At the r2SCAN+rVV10 shifted to the HSE06 gap level, CdIBr2 (P-1) shows an index of refraction at 28° to the a-axis for a wavelength of 589 nm of 1.92, a n(589 nm) at 13° from c of 1.94 and a n(589 nm) at 23° from the b axis of 2.29.

At the HSE06 level, Y3Ag4AlS8 (C2/m) shows a calculated Eg (with SOC) of 1.60 eV.

According to r²SCAN, SrScGa2Al2 (P-3m1) has an occupation n_3p per Al atom of 2.3 and a band center ε_3p − EF of occupied Al states of -3.26 eV.

At the r2SCAN+rVV10 shifted to the HSE06 gap level, Cs3SrCd2Br9 (P-3m1) shows a static index of refraction (electronic only) of 1.82, an electronic contribution to the dielectric constant of 3.32, a real refractive index (589 nm) of 1.87, a long-wavelength birefringence of 0.003, a birefringence at 589 nm of 0.005 and a V-number of 24.

According to HSE06, Ba3Pt2O9 (R-3c) has a calculated band gap in one spin channel of 3.96 eV.

According to r²SCAN, Y2Pt3AgSn4 (P-4m2) has a ρλ figure of merit along the worst transport axis of 16.0 ×10⁻¹⁶ Ω m².

According to r2SCAN+U, Mg3Ni3PtO8 (R-3m) has a largest local spin moment inside an integration sphere of 1.71 μ_B.

At the r2SCAN+rVV10 shifted to the HSE06 gap level, Nd3AlS6 (Cmc2_1) shows a static index of refraction (electronic only) of 2.39, an electronic contribution to the dielectric constant of 5.70, a real refractive index (589 nm) of 2.51, a long-wavelength birefringence of 0.050, a birefringence at 589 nm of 0.065 and a V-number of 14.

According to r²SCAN, Cr4RuIr (F-43m) (remark: metallic, and in good metals electrons carry most of the heat) has a K/μ of 2.03, a longitudinal acoustic velocity of 6.59 km s⁻¹, a transverse speed of sound of 3.59 km s⁻¹, an average sound speed v_avg of 4.01 km s⁻¹, a Debye characteristic temperature of 520 K and a κ_min of 1.5 W m⁻¹ K⁻¹.

At the r2SCAN+U level, In2Nb6VCl18 (R-3) shows a V 3d-band center vs. VBM (occupied states) of -1.27 eV, an occupation n_3p per Cl atom of 5.3 and a Cl 3p-band center vs. VBM (occupied states) of -4.64 eV.

According to r2SCAN+U shifted to the HSE06 gap, MgV3O7 (Pnma) has a static index of refraction (electronic only) of 1.98, an electronic contribution to the dielectric constant of 3.92, a real refractive index (589 nm) of 2.03, a long-wavelength birefringence of 0.215, a birefringence at 589 nm of 0.223 and a V-number of 29.

At the r2SCAN+U level, PbCoOsO6 (P312) shows an E_hull of 31 meV atom⁻¹, a density ρ of 8.01 g/cc and a formation enthalpy with spin-orbit coupling of -1.183 eV per atom.

At the r2SCAN+U shifted to the HSE06 gap level, NiFe5O8 (C2/m) shows a calculated blueshift of the absorption onset from the bandgap of 0.56 eV, a direct absorption onset at α = 10 μm⁻¹ of 1.51 eV, a linear absorption coefficient (direct transitions, 589 nm) of 0.70 per μm and a maximum theoretical PV efficiency for a 0.5-micrometer-thick absorber (direct absorption only) of 14.4 %.

At the r²SCAN level, BaMg6Al2 (P4/mmm) shows a ρλ figure of merit along the worst transport axis of 17.9 ×10⁻¹⁶ Ω m².

At the r²SCAN level, Pd4CuSb (Cmmm) shows a CIELAB lightness L* of 80, a color coordinate a* of 1, a b* of 9 and a colour coordinate C* (CIELAB) of 9.

According to r²SCAN, V6NiPt (Pm-3) has a total magnetic moment per atom of 0.00 μB per atom.